Calculated properties

When gaseous MoCp(allyl)⁻ (doublet, anion of: (allyl)(cyclopentadienyl)molybdenum) is calculated with r2SCAN-D4//ωB97X-D3(BJ) (remark: a ground state's spin is unsure), the Eel(quartet) − Eel(doublet) is 0.14 eV.

When gaseous RuO2Cl2⁻ (doublet, anion of: dichlorodioxoruthenium) is calculated with PBE0-D3(BJ)//ωB97X-D3(BJ), the Eel(quartet) − Eel(doublet) is 0.19 eV.

When gaseous Mo(O)MeCl⁻ (doublet, anion of: chloro(methyl)oxomolybdenum) is calculated with B2GP-PLYP-D3(BJ)//ωB97X-D3(BJ), the Eel(quartet) − Eel(doublet) is 0.32 eV.

When gaseous BiBr⁻ (doublet, anion of: bismuth monobromide) is calculated with ωB97M-V//ωB97X-D3(BJ), the Eel(quartet) − Eel(doublet) is 0.25 eV.

We ran B2GP-PLYP-D3(BJ)//ωB97X-D3(BJ) on gaseous Zr(OiPr) (name: isopropoxozirconium) (remark: spin-contaminated) and found that its Eel(quartet) − Eel(doublet) is 0.46 eV.

We ran r2SCAN-D4//ωB97X-D3(BJ) on gaseous IrClBr3 (name: tribromochloroiridium) (remark: a ground state's spin is unsure) and found that its Eel(quartet) − Eel(doublet) is -0.16 eV.

We ran r2SCAN-D4//ωB97X-D3(BJ) on gaseous Mo(CO)2(NH3)⁻ (doublet, anion of: amminedicarbonylmolybdenum) and found that its Eel(quartet) − Eel(doublet) is 0.19 eV.

We ran B2GP-PLYP-D3(BJ)//ωB97X-D3(BJ) on gaseous Nb(OMe)3⁻ (doublet, anion of: trimethoxoniobium) (remark: spin-contaminated) and found that its Eel(quartet) − Eel(doublet) is 0.13 eV.

When gaseous IrH2F⁺ (doublet, cation of: fluorodihydridoiridium) is calculated with PBE0-D3(BJ)//ωB97X-D3(BJ), the Eel(quartet) − Eel(doublet) is 0.49 eV.

When gaseous MnH(CO)3⁻ (doublet, anion of: tricarbonylhydridomanganese) is calculated with r2SCAN-D4//ωB97X-D3(BJ), the Eel(quartet) − Eel(doublet) is 0.33 eV.

We ran PBE0-D3(BJ)//ωB97X-D3(BJ) on gaseous Ir(OAc)⁻ (doublet, rearranged, anion of: (acetato)iridium) (remark: a ground state's spin is unsure) and found that its Eel(quartet) − Eel(doublet) is 0.02 eV.

We ran PBE0-D3(BJ)//ωB97X-D3(BJ) on gaseous Mo(C6H6)(CO)2⁺ (doublet, cation of: (benzene)dicarbonylmolybdenum) and found that its Eel(quartet) − Eel(doublet) is 0.31 eV.

We ran B2GP-PLYP-D3(BJ)//ωB97X-D3(BJ) on gaseous RuO3⁻ (doublet, anion of: ruthenium trioxide) (remark: spin-contaminated) and found that its Eel(quartet) − Eel(doublet) is 0.45 eV.

When gaseous Hf(EtCp)(NMe2)⁻ (doublet, anion of: (dimethylamido)(ethylcyclopentadienyl)hafnium) is calculated with PBE0-D3(BJ)//ωB97X-D3(BJ), the Eel(quartet) − Eel(doublet) is 0.23 eV.

When gaseous ZrCl(NMe2)⁻ (doublet, anion of: chloro(dimethylamido)zirconium) is calculated with PBE0-D3(BJ)//ωB97X-D3(BJ), the Eel(quartet) − Eel(doublet) is 0.18 eV.

When gaseous RuOCl2⁻ (doublet, anion of: dichlorooxoruthenium) is calculated with PBE0-D3(BJ)//ωB97X-D3(BJ), the Eel(quartet) − Eel(doublet) is 0.21 eV.